Calculated properties

Within r2SCAN+rVV10, Ag2ZrTe3 [C2/m] is found to have a mass per unit volume of 6.87 g cm⁻³, an energy relative to the most stable decomposition products of 7 meV per atom and a cohesive energy of the solid of 3.87 eV atom⁻¹.
Ba2CuReO6 [#44] (spin-paired calculation) was studied in DFT (r2SCAN), where its mass per unit volume equals 7.49 g cm⁻³ and its cohesive energy of the solid equals 5.51 eV atom⁻¹.
Mn3Fe [#164] was studied in DFT (PBE), where its mass per unit volume equals 8.26 g cm⁻³, its energy relative to the most stable decomposition products equals 67 meV per atom, its cohesive energy of the solid equals 4.10 eV atom⁻¹ and its density of states at the Fermi level equals 1.35 per eV per atom.
lutetium sesquiselenide [#63] was studied in DFT (r2SCAN), where its mass per unit volume equals 7.96 g cm⁻³ and its cohesive energy of the solid equals 5.27 eV atom⁻¹.